[r2SCAN with HSE06 band edges] Ge2In6O9Pt (Fm-3m, no. 225), missing Ge atom (remark: further charges may be stable): transition level above valence band (+2/0) = 0.27 eV, transition level below conduction band (+2/0) = 2.27 eV, transition level above valence band (0/-3) = 0.36 eV, transition level below conduction band (0/-3) = 2.19 eV, transition level above valence band (-3/-4) = 1.03 eV, transition level below conduction band (-3/-4) = 1.52 eV
[r2SCAN with HSE06 band edges] GaNaO2 (Pna21, no. 33), interstitial Na: transition level above valence band (+1/0) = 4.53 eV, transition level below conduction band (+1/0) = 0.13 eV
[r2SCAN with HSE06 band edges] Ba2O6SeSr (Fm-3m, no. 225), missing O atom (remark: further charges may be stable): transition level above valence band (+2/+1) = 2.18 eV, transition level below conduction band (+2/+1) = 2.38 eV, transition level above valence band (+1/0) = 2.31 eV, transition level below conduction band (+1/0) = 2.26 eV
[DD-RSH-CAM] GeO4Sn (Cmmm, no. 65), H interstitial defect: transition level above valence band (+1/0) = 4.25 eV, transition level below conduction band (+1/0) = 0.02 eV